Simulation summary

With PBEsol, we obtain for GaCu$_{2}$BaGe (I$\bar{4}$m2) a ΔH$_{f}$ of -0.2 eV atom⁻¹.
Calculations on AgNiIr$_{10}$ (I4/mmm) with HSE06 yield a ΔH$_{f}$ of 0.1 eV atom⁻¹.
With HSE06, we obtain for Ti$_{3}$STe$_{5}$ (P3m1) (remark: doubtful: it includes the strain energy of another functional's geometry) a ΔH$_{f}$ of -0.9 eV atom⁻¹.
Calculations on GaNi$_{4}$Ti (Cmmm) with HSE06 yield a ΔH$_{f}$ of -0.2 eV atom⁻¹.
Calculations on AgCu5 (R32) with r²SCAN yield a ΔH$_{f}$ of 0.1 eV atom⁻¹.
With PBEsol, we obtain for SnGaAu$_{2}$Sr (Imm2) a ΔH$_{f}$ of -0.6 eV atom⁻¹.
With PBEsol, we obtain for AlAu$_{2}$La (R$\bar{3}$m) a ΔH$_{f}$ of -0.7 eV atom⁻¹.
With PET-OMat-S (machine-learned potential), we obtain for Al$_{2}$V$_{3}$Nb$_{3}$ (I4mm) a ΔH$_{f}$ of -0.1 eV atom⁻¹.
With MACE-MPA-0 (machine-learned potential), we obtain for HfBa$_{4}$Ge$_{3}$O$_{12}$ (P4/mmm) a ΔH$_{f}$ of -2.6 eV atom⁻¹.
Calculations on Rh2AuGe (P4/mmm) with r²SCAN yield a ΔH$_{f}$ of -0.1 eV atom⁻¹.
With r2SCAN+SOC, we obtain for RuVTiC (P$\bar{3}$m1) a ΔH$_{f}$ of -0.6 eV atom⁻¹.
With PBEsol, we obtain for Ir$_{2}$ZrAs$_{2}$ (I4/mmm) a ΔH$_{f}$ of -0.3 eV atom⁻¹.
With WC, we obtain for AlGaInBSb$_{4}$ (Pm) (remark: doubtful: it includes the strain energy of another functional's geometry) a ΔH$_{f}$ of 0.1 eV atom⁻¹.
Calculations on MoWNb$_{2}$C$_{4}$ (P3m1) with PBEsol yield a ΔH$_{f}$ of -0.2 eV atom⁻¹.
Calculations on Nb$_{3}$Se$_{2}$Te$_{4}$ (P3m1) with LDA yield a ΔH$_{f}$ of -0.6 eV atom⁻¹.
Calculations on TaLaO$_{4}$ (I4$_{1}$/a) with MACE-MPA-0 (machine-learned potential) yield a ΔH$_{f}$ of -3.4 eV atom⁻¹.
With RPA@PBEsol, we obtain for CrCo2Zn (Fm-3m) (remark: doubtful: it includes the strain energy of another functional's geometry) a ΔH$_{f}$ of 0.1 eV atom⁻¹.
With PBEsol, we obtain for CoVAs (P4/nmm) a ΔH$_{f}$ of -0.3 eV atom⁻¹.
Calculations on Ba2NBr (R-3m) with PBEsol yield a ΔH$_{f}$ of -1.4 eV atom⁻¹.
Calculations on Pd$_{3}$TaTi$_{4}$ (P4/mmm) with r2SCAN+SOC yield a ΔH$_{f}$ of -0.4 eV atom⁻¹.
With PBEsol, we obtain for Bi$_{2}$AgCuO$_{4}$ (C2/m) a ΔH$_{f}$ of -0.8 eV atom⁻¹.
With PET-OMat-S (machine-learned potential), we obtain for RuW$_{2}$Nb$_{2}$C$_{5}$ (P3m1) a ΔH$_{f}$ of 0.0 eV atom⁻¹.
Calculations on ScCdInO4 (R3m) with MACE-MPA-0 (machine-learned potential) yield a ΔH$_{f}$ of -2.2 eV atom⁻¹.
Calculations on CoFe$_{7}$ (R$\bar{3}$m) with rSCAN (remark: doubtful: it includes the strain energy of another functional's geometry) yield a ΔH$_{f}$ of -0.1 eV atom⁻¹.
Calculations on BaSrAg2Se3 (Cm) with N12 yield a ΔH$_{f}$ of -1.1 eV atom⁻¹.
With SevenNet-0 (machine-learned potential), we obtain for Sn$_{2}$NiInPd (P3m1) a ΔH$_{f}$ of -0.3 eV atom⁻¹.
Calculations on Sn$_{3}$Ge$_{2}$ (R3m) with r²SCAN yield a ΔH$_{f}$ of 0.0 eV atom⁻¹.
Calculations on TaLi$_{3}$Se$_{2}$Te$_{2}$ (Cmm2) with r²SCAN yield a ΔH$_{f}$ of -1.0 eV atom⁻¹.
With PBEsol, we obtain for LuYPd4Al2 (P-6m2) a ΔH$_{f}$ of -0.9 eV atom⁻¹.
With vdW-DF-cx, we obtain for Cd$_{3}$Zr$_{2}$ (P4/nmm) (remark: doubtful: it includes the strain energy of another functional's geometry) a ΔH$_{f}$ of -0.2 eV atom⁻¹.
With LDA, we obtain for AuAlBa$_{2}$ (P3m1) (remark: doubtful: it includes the strain energy of another functional's geometry) a ΔH$_{f}$ of -0.3 eV atom⁻¹.
Calculations on Ga$_{2}$Cu$_{2}$ZrY (P$\bar{6}$m2) with r²SCAN yield a ΔH$_{f}$ of -0.6 eV atom⁻¹.